With PBEsol on r2SCAN geometries, we obtain for an extra Cu atom in amorphous Hf41Si11N48 (relaxed from the largest voids, mean over sites) (remark: the same calculation in r2SCAN missed its lab check; a learned potential made the glass; other atoms move most in some hops; some hops don't start from their lowest state; single hops understate the barrier to diffusion) a minimum single-hop barrier of 0.81 eV and a solution energy at the saddle point of the lowest-barrier hop, relative to bulk Cu of 1.29 eV. With RPBE on r2SCAN geometries, we obtain for Mo interstitial in a-W50Si20N30 (relaxed from the largest voids, mean over sites) (remark: the same calculation in r2SCAN missed its lab check; a learned potential made the glass; the glass settled further at some sites; some hops end in hardly any well; single hops understate the barrier to diffusion) a minimum single-hop barrier of 1.40 eV and a solution energy at the saddle point of the lowest-barrier hop, relative to bulk Mo of 1.85 eV. With r²SCAN, we obtain for Ir interstitial in a-Ti42C17N41 (relaxed from the largest voids, mean over sites) (remark: this method missed its lab check; a learned potential made the glass; single hops understate the barrier to diffusion) a minimum single-hop barrier of 1.38 eV and a solution energy at the saddle point of the lowest-barrier hop, relative to bulk Ir of 2.10 eV. With PBEsol on r2SCAN geometries, we obtain for Mo interstitial in a-Ti42C17N41 (relaxed from the largest voids, mean over sites) (remark: the same calculation in r2SCAN missed its lab check; a learned potential made the glass; single hops understate the barrier to diffusion) a minimum single-hop barrier of 1.18 eV and a solution energy at the saddle point of the lowest-barrier hop, relative to bulk Mo of 1.26 eV. With RPBE on r2SCAN geometries, we obtain for Cu interstitial in a-Ru37Ta37N26 (relaxed from the largest voids, mean over sites) (remark: the same calculation in r2SCAN missed its lab check; a learned potential made the glass; single hops understate the barrier to diffusion) a minimum single-hop barrier of 1.07 eV and a solution energy at the saddle point of the lowest-barrier hop, relative to bulk Cu of 2.24 eV. With r²SCAN, we obtain for Al interstitial in a-W50Si20N30 (relaxed from the largest voids, mean over sites) (remark: this method missed its lab check; a learned potential made the glass; the glass settled further at some sites; single hops understate the barrier to diffusion) a minimum single-hop barrier of 1.40 eV and a solution energy at the saddle point of the lowest-barrier hop, relative to bulk Al of 1.17 eV. Calculations on Bi interstitial in a-Ti42C17N41 (relaxed from the largest voids, mean over sites) with RPBE on r2SCAN geometries (remark: the same calculation in r2SCAN missed its lab check; a learned potential made the glass; the glass settled further at some sites; single hops understate the barrier to diffusion) yield a minimum single-hop barrier of 1.75 eV and a solution energy at the saddle point of the lowest-barrier hop, relative to bulk Bi of 3.69 eV. Calculations on an extra Mo atom in amorphous Zr41Si11N48 (relaxed from the largest voids, mean over sites) with RPBE on r2SCAN geometries (remark: the same calculation in r2SCAN missed its lab check; a learned potential made the glass; the electronic state varies in some hops; the glass settled further at some sites; single hops understate the barrier to diffusion) yield a minimum single-hop barrier of 1.46 eV and a solution energy at the saddle point of the lowest-barrier hop, relative to bulk Mo of 2.73 eV. Calculations on an extra Ti atom in amorphous Ru70Ta30 (relaxed from the largest voids, mean over sites) with r²SCAN (remark: this method missed its lab check; a learned potential made the glass; some hops end in hardly any well; single hops understate the barrier to diffusion) yield a minimum single-hop barrier of 1.64 eV. With RPBE on r2SCAN geometries, we obtain for an extra W atom in amorphous Ta36Si14N50 (relaxed from the largest voids, mean over sites) (remark: the same calculation in r2SCAN missed its lab check; a learned potential made the glass; the glass settled further at some sites; a lower path may be missing; single hops understate the barrier to diffusion) a minimum single-hop barrier of 1.79 eV and a solution energy at the saddle point of the lowest-barrier hop, relative to bulk W of 3.19 eV. Calculations on B interstitial in a-Ti42C17N41 (relaxed from the largest voids, mean over sites) with PBEsol on r2SCAN geometries (remark: the same calculation in r2SCAN missed its lab check; a learned potential made the glass; single hops understate the barrier to diffusion) yield a minimum single-hop barrier of 1.27 eV and a solution energy at the saddle point of the lowest-barrier hop, relative to bulk B of 0.88 eV. With PBEsol on r2SCAN geometries, we obtain for Au interstitial in a-Ta50Si20N30 (relaxed from the largest voids, mean over sites) (remark: the same calculation in r2SCAN missed its lab check; a learned potential made the glass; the glass settled further at some sites; other atoms move most in some hops; single hops understate the barrier to diffusion) a minimum single-hop barrier of 1.89 eV and a solution energy at the saddle point of the lowest-barrier hop, relative to bulk Au of 2.34 eV. Calculations on Al interstitial in a-TaC (relaxed from the largest voids, mean over sites) with r²SCAN (remark: this method missed its lab check; a learned potential made the glass; the glass settled further at some sites; other atoms move most in some hops; single hops understate the barrier to diffusion) yield a minimum single-hop barrier of 1.78 eV and a solution energy at the saddle point of the lowest-barrier hop, relative to bulk Al of 1.40 eV. With RPBE on r2SCAN geometries, we obtain for K interstitial in a-TaN (relaxed from the largest voids, mean over sites) (remark: the same calculation in r2SCAN missed its lab check; a learned potential made the glass; the glass settled further at some sites; other atoms move most in some hops; single hops understate the barrier to diffusion) a minimum single-hop barrier of 2.43 eV and a solution energy at the saddle point of the lowest-barrier hop, relative to bulk K of 5.07 eV. With RPBE on r2SCAN geometries, we obtain for an extra V atom in amorphous Ta4N5 (relaxed from the largest voids, mean over sites) (remark: the same calculation in r2SCAN missed its lab check; a learned potential made the glass; the electronic state varies in some hops; the glass settled further at some sites; single hops understate the barrier to diffusion) a minimum single-hop barrier of 1.01 eV and a solution energy at the saddle point of the lowest-barrier hop, relative to bulk V of 1.02 eV. With RPBE on r2SCAN geometries, we obtain for an extra Sn atom in amorphous Cu50Ta50 (relaxed from the largest voids, mean over sites) (remark: the same calculation in r2SCAN missed its lab check; a learned potential made the glass; other atoms move most in some hops; single hops understate the barrier to diffusion) a minimum single-hop barrier of 1.07 eV.